formula & theory & remark & result \\
\hline
tetragonal Cu$_{2}$HgGeS$_{4}$(110)/rhombohedral RbErS$_{2}$(10$\bar{1}$1) heterojunction & r2SCAN+rVV10 with HSE06 band edges & 4f levels left out & valence band lineup (Cu$_{2}$HgGeS$_{4}$ measured from RbErS$_{2}$) 0.702 eV; conduction band lineup (Cu$_{2}$HgGeS$_{4}$ measured from RbErS$_{2}$) -1.38 eV \\
hexagonal CdS(11$\bar{2}$0)/rhombohedral CaCN$_{2}$(11$\bar{2}$0) heterojunction & r2SCAN+rVV10 with HSE06 band edges & - & valence band lineup (CdS measured from CaCN$_{2}$) -0.0711 eV; conduction band lineup (CdS measured from CaCN$_{2}$) -2.73 eV \\
P63/mmc MoSe2(0001) on Pm-3m BaSnO3(100) & r2SCAN+rVV10 with HSE06 band edges & - & valence band lineup (MoSe$_{2}$ measured from BaSnO$_{3}$) 1.06 eV; conduction band lineup (MoSe$_{2}$ measured from BaSnO$_{3}$) -0.122 eV \\
Pnma Ca2Si(100) on R-3m YOF(0001) & r2SCAN+rVV10 with HSE06 band edges & - & valence band lineup (Ca$_{2}$Si measured from YOF) 5.78 eV; conduction band lineup (Ca$_{2}$Si measured from YOF) -0.205 eV \\
cubic AlAs(110)/HfO$_{2}$(110) (Pca2$_{1}$) heterojunction & r2SCAN+rVV10 with HSE06 band edges & - & valence band lineup (AlAs measured from HfO$_{2}$) 3.28 eV; conduction band lineup (AlAs measured from HfO$_{2}$) -0.783 eV \\
I-42d CuInSe2(110) on P4mm BaTiO3(110) & r2SCAN+rVV10 with HSE06 band edges & - & valence band lineup (CuInSe$_{2}$ measured from BaTiO$_{3}$) 2.70 eV; conduction band lineup (CuInSe$_{2}$ measured from BaTiO$_{3}$) 0.157 eV \\
tetragonal Ba$_{2}$CaWO$_{6}$(110)/monoclinic Ga$_{2}$O$_{3}$(100) heterojunction & r2SCAN+rVV10 with HSE06 band edges & - & valence band lineup (Ba$_{2}$CaWO$_{6}$ measured from Ga$_{2}$O$_{3}$) 0.0688 eV; conduction band lineup (Ba$_{2}$CaWO$_{6}$ measured from Ga$_{2}$O$_{3}$) 0.146 eV \\
Fm-3m BaO(100) on F-43m BeTe(110) & r2SCAN+rVV10 with HSE06 band edges & - & valence band lineup (BaO measured from BeTe) 1.05 eV; conduction band lineup (BaO measured from BeTe) 1.89 eV \\
SiC(110) (F$\bar{4}$3m)/rhombohedral NaHF$_{2}$(11$\bar{2}$0) heterojunction & r2SCAN+rVV10 with HSE06 band edges & - & valence band lineup (SiC measured from NaHF$_{2}$) 5.54 eV; conduction band lineup (SiC measured from NaHF$_{2}$) -1.65 eV \\
R-3m RbLaS2(10-11)/F-43m GaAs(110) interface & r2SCAN+rVV10 with HSE06 band edges & - & valence band lineup (RbLaS$_{2}$ measured from GaAs) -1.69 eV; conduction band lineup (RbLaS$_{2}$ measured from GaAs) 0.435 eV \\
orthorhombic SrZrO$_{3}$(010)/tetragonal BaCu$_{2}$O$_{2}$(001) heterojunction & r2SCAN+rVV10 with HSE06 band edges & - & valence band lineup (SrZrO$_{3}$ measured from BaCu$_{2}$O$_{2}$) -1.73 eV; conduction band lineup (SrZrO$_{3}$ measured from BaCu$_{2}$O$_{2}$) 0.989 eV \\
tetragonal Cu$_{2}$CdSnS$_{4}$(001)/cubic BaSnO$_{3}$(100) heterojunction & r2SCAN+rVV10 with HSE06 band edges & - & valence band lineup (Cu$_{2}$CdSnS$_{4}$ measured from BaSnO$_{3}$) 0.959 eV; conduction band lineup (Cu$_{2}$CdSnS$_{4}$ measured from BaSnO$_{3}$) -0.555 eV \\
orthorhombic BaZnF$_{4}$(110)/tetragonal SnO$_{2}$(101) heterojunction & r2SCAN+rVV10 with HSE06 band edges & - & valence band lineup (BaZnF$_{4}$ measured from SnO$_{2}$) -1.15 eV; conduction band lineup (BaZnF$_{4}$ measured from SnO$_{2}$) 3.17 eV \\
orthorhombic Sb$_{2}$S$_{3}$(100)/cubic PbTiO$_{3}$(110) heterojunction & r2SCAN+rVV10 with HSE06 band edges & - & valence band lineup (Sb$_{2}$S$_{3}$ measured from PbTiO$_{3}$) 1.55 eV; conduction band lineup (Sb$_{2}$S$_{3}$ measured from PbTiO$_{3}$) 0.626 eV \\
cubic MgO(100)/orthorhombic CaH$_{2}$(001) heterojunction & r2SCAN+rVV10 with HSE06 band edges & - & valence band lineup (MgO measured from CaH$_{2}$) -1.11 eV; conduction band lineup (MgO measured from CaH$_{2}$) 1.45 eV \\
F-43m GaAs(110) on P4mm BaTiO3(110) & r2SCAN+rVV10 with HSE06 band edges & - & valence band lineup (GaAs measured from BaTiO$_{3}$) 3.33 eV; conduction band lineup (GaAs measured from BaTiO$_{3}$) 1.35 eV \\
Pnnm RuP2(101) on Fd-3m Ge(100) & r2SCAN+rVV10 with HSE06 band edges & - & valence band lineup (RuP$_{2}$ measured from Ge) -0.695 eV; conduction band lineup (RuP$_{2}$ measured from Ge) -0.320 eV \\
cubic BaZrO$_{3}$(100)/rhombohedral InF$_{3}$(11$\bar{2}$0) heterojunction & r2SCAN+rVV10 with HSE06 band edges & - & valence band lineup (BaZrO$_{3}$ measured from InF$_{3}$) 3.87 eV; conduction band lineup (BaZrO$_{3}$ measured from InF$_{3}$) 2.11 eV \\
orthorhombic CsCuO(110)/hexagonal InGaO$_{3}$(0001) heterojunction & r2SCAN+rVV10 with HSE06 band edges & - & valence band lineup (CsCuO measured from InGaO$_{3}$) 3.20 eV; conduction band lineup (CsCuO measured from InGaO$_{3}$) 2.09 eV \\
orthorhombic LaScO$_{3}$(100)/tetragonal BaTiO$_{3}$(110) heterojunction & r2SCAN+rVV10 with HSE06 band edges & - & valence band lineup (LaScO$_{3}$ measured from BaTiO$_{3}$) -0.199 eV; conduction band lineup (LaScO$_{3}$ measured from BaTiO$_{3}$) 2.36 eV \\
cubic MgAl$_{2}$O$_{4}$(110)/orthorhombic Sr$_{2}$Nb$_{2}$O$_{7}$(010) heterojunction & r2SCAN+rVV10 with HSE06 band edges & - & valence band lineup (MgAl$_{2}$O$_{4}$ measured from Sr$_{2}$Nb$_{2}$O$_{7}$) 0.555 eV; conduction band lineup (MgAl$_{2}$O$_{4}$ measured from Sr$_{2}$Nb$_{2}$O$_{7}$) 3.77 eV \\
cubic SrO(100)/tetragonal Si$_{3}$Ge(110) [diamond structure (100)] heterojunction & r2SCAN+rVV10 with HSE06 band edges & - & valence band lineup (SrO measured from Si$_{3}$Ge) -2.65 eV; conduction band lineup (SrO measured from Si$_{3}$Ge) 1.30 eV \\
Fm-3m Ar(100) on I41/a CaZnF4(001) & r2SCAN+rVV10 with HSE06 band edges & - & valence band lineup (Ar measured from CaZnF$_{4}$) -0.523 eV; conduction band lineup (Ar measured from CaZnF$_{4}$) 2.07 eV \\
R-3 BaSnF6(10-10)/Fm-3m CdO(100) interface & r2SCAN+rVV10 with HSE06 band edges & - & valence band lineup (BaSnF$_{6}$ measured from CdO) -4.92 eV; conduction band lineup (BaSnF$_{6}$ measured from CdO) 1.95 eV \\